{"formula": "HfZr5FeNi", "sg": "Fmm2", "xc": "PET-OMat-S (machine-learned potential)", "energy of mixing from Hf6FeNi and Zr6FeNi in the I4/mmm structure [meV/atom]": 6.668}
{"formula": "Ni3GaTe2", "sg": "P6_3/mmc", "case": "two-dimensional (2D) nanosheet, 1-layer", "xc": "LDA", "density of states within about 0.2 eV of the Fermi level [states/eV per atom]": 0.622}
{"formula": "TaAl6", "case": "(101) film, about 8 Å thick ({771} on the underlying cubic axes)", "xc": "HSEsol", "computed band gap [eV]": 0.00}
{"formula": "SrCa3Mg", "sg": "Pm-3m", "case": "substitutional Y on the Sr site, 1 in every 6 substituted", "xc": "r2SCAN", "remark": "doubtful: it includes the strain energy of another functional's geometry", "substitution energy [eV]": 0.37}
{"formula": "beta-iron disilicide", "case": "substitutional Cr on the Fe site (site 2 of 2), 1 in every 8 substituted", "xc": "r2SCAN", "lattice constant a [Å]": 9.801, "lattice constant b [Å]": 7.753, "lattice constant c [Å]": 7.795, "mean distance from the doped site to its 8 nearest neighbours [Å]": 2.415, "change in volume per atom [%]": 1.010}
{"formula": "LiRaAgAs2", "sg": "I-4m2", "case": "(100) facet, 9.2 Å thin film", "xc": "HISS", "remark": "doubtful", "electron affinity [eV]": 2.66}
{"formula": "Ag3AuSe2", "sg": "R32", "case": "substitutional Cd on the Ag site, 1 in every 12 substituted", "xc": "PBEsol", "substitution energy [eV]": -0.05}
{"formula": "RhNiAl2", "sg": "P4/mmm", "xc": "HSE06", "formation energy [eV per atom]": -0.99}
{"formula": "NbRuCo4", "sg": "F-43m", "xc": "r2SCAN+rVV10", "density of states within about 0.4 eV of the Fermi level [states/eV per atom]": 0.940, "spin polarisation near the Fermi level [%]": -48.16, "largest spin moment on one atom [μB]": 1.877}
{"formula": "Al2Si2P3Br3", "sg": "P31m", "case": "two-dimensional (2D) nanosheet, 4-layer", "xc": "HSE06+D3", "cleavage energy [J/m²]": 0.17}
{"formula": "Au4Cu5Zn", "sg": "C2/m", "case": "(010) facet, 3.9 Å thin film", "xc": "r2SCAN", "density of states within about 0.2 eV of the Fermi level [states/eV per atom]": 0.358}
{"formula": "HfZrSi2O8", "sg": "I-4m2", "xc": "PBEsol", "computed band gap [eV]": 4.78}
{"formula": "Cu2P", "sg": "Fm-3m", "case": "(111) facet, 6.2 Å thin film", "xc": "BLYP", "remark": "doubtful: it includes the strain energy of another functional's geometry", "surface energy [J/m²]": 0.45}
{"formula": "K2Na2PbO4", "sg": "C2/m", "xc": "PBEsol", "remark": "doubtful", "hole mass (harmonic mean over directions) [m_e]": 1.599}
{"formula": "ScPt2Si", "sg": "Cmcm", "case": "(010) surface, 14.6 Å film", "xc": "PBEsol", "density of states within about 0.2 eV of the Fermi level [states/eV per atom]": 0.283}
{"formula": "TaRu3", "sg": "P6_3/mmc", "case": "(0001) facet, 6.5 Å thin film", "xc": "PBEsol", "surface energy [J/m²]": 2.69}
{"formula": "Hf2TiVO8", "sg": "Pmmm", "case": "neutral vacant O site (next to 2 Hf and 1 V), 36-atom supercell, elemental reference states", "xc": "r2SCAN+D3(BJ)-ATM", "formation energy [eV]": 5.34}
{"formula": "Sc3Rh4Cu", "sg": "R-3m", "case": "(10-10) facet, 3.8 Å thin film", "xc": "PBEsol", "work function [eV]": 3.79}
{"formula": "NbMo3Se6Te2", "sg": "P3m1", "case": "substitutional I on the Te site (site 1 of 2), 1 in every 8 substituted", "xc": "r2SCAN+rVV10", "substitution energy [eV]": 0.80}
{"formula": "NpAl4", "sg": "Imma", "case": "(100) facet, 8.8 Å thin film", "xc": "SOGGA", "remark": "not the ground state; doubtful: the run may have ended in a false, metastable or unconverged electronic or spin state", "density of states within about 0.2 eV of the Fermi level [states/eV per atom]": 2.160, "spin polarisation near the Fermi level [%]": 35.77}
{"formula": "Na2MgSnSe4", "sg": "I-4", "xc": "PBEsol", "computed smallest direct gap [eV]": 1.653}
{"formula": "BaSrTl2I6", "sg": "R3", "case": "neutral Sr-on-Tl antisite (site 2 of 2), 30-atom cell", "xc": "PBEsol", "net spin moment of the cell [μB]": 1, "largest spin moment on one atom [μB]": 0.268}
{"formula": "MgIrZn2", "sg": "I-4m2", "case": "(100) facet, 3.8 Å thin film", "xc": "TM", "remark": "doubtful: it includes the strain energy of another functional's geometry", "surface energy [J/m²]": 1.45}
{"formula": "TiV2Ir", "sg": "Ama2", "case": "(110) facet, 9.8 Å thin film", "xc": "HSE06", "density of states within about 0.2 eV of the Fermi level [states/eV per atom]": 0.648}
{"formula": "SrNiCu2", "sg": "R-3m", "case": "(11-20) facet, 8.2 Å thin film", "xc": "HSE06", "computed band gap [eV]": 0.00}
{"formula": "V3Ir", "sg": "Fm-3m", "xc": "r2SCAN+rVV10", "formation energy [eV per atom]": -0.47}
{"formula": "Al2B3As3Sb2", "sg": "C2", "case": "Ga substituting for Al (site 2 of 2), 1 in 10", "xc": "PET-OMat-S (machine-learned potential)", "substitution energy [eV]": 0.07}
{"formula": "HfPdSi", "sg": "Pnma", "case": "substitutional W on the Hf site, doped with 25% tungsten", "xc": "r2SCAN", "computed gap between filled and empty levels [eV]": 0.000}
{"formula": "Mg3La4Ag", "sg": "P4/mmm", "xc": "HISS", "density of states within about 0.4 eV of the Fermi level [states/eV per atom]": 0.790}
{"formula": "CsMnVCl6", "sg": "P312", "case": "neutral vanadium self-interstitial, periodic cell with 27 atoms", "xc": "HSE12", "net spin moment of the cell [μB]": 26, "largest spin moment on one atom [μB]": 4.606}
{"formula": "UAu2Al2", "sg": "Cmme", "xc": "PBEsol", "remark": "not the ground state; without LO-TO splitting", "highest zone-center phonon frequency [cm⁻¹]": 371}
{"formula": "Au2CuSn4", "sg": "C2/m", "case": "(001) facet, 17.6 Å thin film", "xc": "HSE12", "remark": "doubtful: it includes the strain energy of another functional's geometry", "surface energy [J/m²]": 0.57}